[RPBE] diffusion of the pair of substitutional S and a vacancy on Si sites along the coincidence interface of C54 TiSi2(001) with Ru(0001), matched at 1:3 surface cells, rotated by 29.9°, Ru strained by 2% and 1.4%, with a the shortest axis and c the longest (remark: the same calculation in r2SCAN missed its lab check; an idealized interface): defect segregation energy with respect to bulk TiSi₂ (negative = bound) = -0.28 eV
[RPBE//rev-vdW-DF2] Mo(N(CH3)2)4 adsorbed on Mo(321) precovered with 3.0 N(CH3)2 per nm², slab cell with a surface area of 1.67 nm² (remark: the same calculation in rev-vdW-DF2 missed its lab check on clean surfaces): adsorption energy, with more negative values meaning stronger binding = 2.94 eV
[HSE06-D3(BJ)//r2SCAN+rVV10] fluorinated β-Ga₂O₃(010), θ(F) = 11.6 nm⁻², ligand transfer F* + SiBr(CH3)3 → Br* + SiF(CH3)3, which hands Br to a top Ga atom (originally bonded to 3 F and 2 O), 1.37 nm² slab cell (remark: not checked against measurements; the surface is metastable, as it has a lower form): binding energy of the reactant on the surface before reaction (negative if bound) = -1.04 eV, E(adsorbed products) − E(separated reactants) = -1.45 eV, ΔE_rxn (separated reactants → separated products, lowest-energy surface configuration found) = -1.09 eV
[HSE06] P substituting for S in an isolated 2H-MoS₂ monolayer biaxially compressed by 2% (remark: a lower bound, as the guest's own compounds aren't counted; not checked against measurements): formation energy of the neutral defect under Mo-rich conditions, with P from black P = 0.78 eV, formation energy of the neutral defect under S-rich conditions, with P from black P = 2.22 eV
[r2SCAN+rVV10] GaN (0001̄) face covered with adsorbed hydrogen, reaction AlCH3(g) → AlCH3* (adsorption of a growth species), fractional H surface coverage 0.75, slab supercell with 1.05 nm² surface area per side (remark: not checked against measurements): energy change on adsorption ΔE = -1.79 eV
[r2SCAN ΔSCF] amorphous In-Ga-Zn oxide (In:Ga:Zn = 1:3:2), O atom (neighbours Ga at 1.88 Å (which has 5 O), Zn at 1.99 Å (4 O), Ga at 2.09 Å (4 O), In at 2.24 Å (6 O); 3.84 Å from the defect) at interstitial H (charge -1; as H on metal; nearest metals Ga at 1.8 Å, In at 1.9 Å, Ga at 3.1 Å, Ga at 3.3 Å and Ga at 3.3 Å) (remark: not checked against measurements; a learned potential made the glass; usually not the lowest form at this charge; includes a lasting rearrangement of the glass; without the cell's charged background, about 0.2 eV higher per unit of positive charge): O 1s binding energy relative to the average for oxygen in the defect-free film = -0.01 eV
[r2SCAN+rVV10] adsorbed Nb cluster of size n = 6 on Ag(111), not reacted with the substrate (remark: this method missed its lab check): energy of the heaped or upright form relative to the flat-lying form = 0.27 eV
[r2SCAN+rVV10] ruthenocene on clean Co(0001), non-dissociative adsorption, θ = 1.19 nm⁻² (remark: partly dissociated, with a bond stretched by over 18%; at best metastable, as a reacted form is lower in r2SCAN+rVV10): net Bader charge of the adsorbate = -0.76 e, change in work function on adsorption (ΔΦ) = -1.68 eV, adsorbate spin magnetic moment from Hirshfeld partitioning (absolute value) = 0.14 Bohr magnetons
[r2SCAN] a-In-Ga-O (cation ratio In:Ga = 1:5), O atom (bonded to 3 Ga at 1.91 to 1.95 Å), pristine, quenched model 8 (remark: such values missed their lab check; a learned potential made the glass): electric quadrupole coupling constant C_Q of the O-17 nucleus = 6.04 MHz, EFG tensor asymmetry = 0.49
[r2SCAN ΔSCF on r2SCAN+rVV10 geometries] bare (0001) face of beta-Si₃N₄, F atom (in C4F5; bonded to C; F-C 1.36 Å) of reacted octafluorocyclobutane (split into C4F5 (on N and Si) and 3 × F (on Si)), at a coverage of 0.67/nm² (remark: not checked against measurements; the surface is metastable, as it has a lower form; other products may be lower): F 1s binding energy shift relative to F bonded to C in gas-phase C₄F₈ = -2.44 eV, initial-state component of the F 1s binding energy shift with respect to F bound to C in gaseous C₄F₈ = -0.68 eV, final-state contribution to the F 1s core-level shift relative to F bonded to C in gas-phase C₄F₈ = -1.76 eV
[r2SCAN with half a core hole] amorphous indium gallium zinc oxide with an atomic ratio of In:Ga:Zn = 1:4:1, O atom (of a hydroxyl; neighbours Ga at 1.91 Å (which has 5 O), In at 2.22 Å (5 O), Ga at 2.30 Å (5 O); H at 1.022 Å; 1.02 Å from the defect) at interstitial H (charge +1; as a hydroxyl; nearest metals Ga at 2.3 Å, In at 2.5 Å, In at 2.5 Å, Ga at 2.6 Å and Ga at 2.8 Å), convolved with a 1 eV broadening function, energies calibrated on the observed peak of ZnO (remark: such values missed their lab check; a learned potential made the glass): onset energy of the oxygen K-edge NEXAFS spectrum at the 0.25 Mb level = 533.69 eV, O K-edge absorption centroid position in the 528–548 eV window = 540.25 eV, O K-edge XANES peak energy (peak 1 of 2) = 535.2 eV, photon energy of O K-edge absorption peak 2 of 2 = 541.0 eV
[PBE0-D3(BJ)//ωB97X-D3(BJ)] gas-phase dissociative ionization e⁻ + SnCl3(SMe) → SnCl3 + SMe⁺ (rearranged) + 2 e⁻ (remark: not checked against measurements): 0 K thermochemical threshold energy = 10.67 eV
[LAK on r2SCAN geometries] amorphous indium gallium zinc oxide with an atomic ratio of In:Ga:Zn = 10:1:1, O atom (bonded to 4 In; 3.57 Å from the defect) at an O vacancy holding one H (charge +1; as H on metal; the missing O was bonded to 4 In; nearest metals In at 2.0 Å, In at 2.5 Å, In at 2.6 Å, In at 3.4 Å and In at 4.2 Å) (remark: such values missed their lab check; a learned potential made the glass): electric quadrupole coupling constant C_Q of the O-17 nucleus = -1.78 MHz
[r2SCAN with a full core hole] a-Ga-Zn-O (cation ratio Ga:Zn = 2:1), O atom (neighbours Ga at 1.82 Å (which has 4 O), Ga at 1.91 Å (4 O), Ga at 1.92 Å (4 O); 1.72 Å from the defect) at an O vacancy (charge +2; the missing O was bonded to 2 Ga and 1 Zn; nearest metals Ga at 1.8 Å, Zn at 2.3 Å, Ga at 2.4 Å, Ga at 3.1 Å and Ga at 3.1 Å), convolved with a 1 eV broadening function, energies calibrated on the observed peak of ZnO (remark: not checked against measurements; a learned potential made the glass): peak photoabsorption cross section in the single-peaked O K-edge spectrum = 1.67 Mb
[PBEsol ΔSCF on HSE06 geometries] HfO₂/SiO₂ on Si₀.₇₅Ge₀.₂₅(001) pseudomorphically strained to Si, Si atom (bonded to 1 H at 1.48 Å, 2 Si at 2.35 Å and 1 Ge at 2.39 Å; bonded to the added H; 1.6 Å into the Si0.75Ge0.25 from the Si0.75Ge0.25/SiO2 interface at the channel's upper face) at a Si vacancy with added 2 H (charge -1; spin moment 1 μB; 2.5 Å into the Si0.75Ge0.25 from the Si0.75Ge0.25/SiO2 interface at the channel's upper face) in a stack (remark: atoms' shifts narrowly missed their lab check; one small model of the interface; the alloy is an ordered stand-in; the mean of any spin-split line; the frozen core made Si's shifts 12% too large in test molecules): ΔBE (Si 2p, same atom, with defect minus without) = -0.35 eV
[HSE06-D3(BJ)//r2SCAN+rVV10] hydroxylated anatase TiO₂(001) with 4.7 terminal OH/nm², reaction O-H* + Zr(NMe2)4 → O-Zr(NMe2)3* + HNMe2 (first ligand exchange), in-plane supercell area 1.28 nm² (remark: r2SCAN+rVV10 missed its lab check on barriers; no saddle was found; other bonds change too): max(E_j − E_i) over all states i and later states j of the reaction path, including the desorbed state = 0.93 eV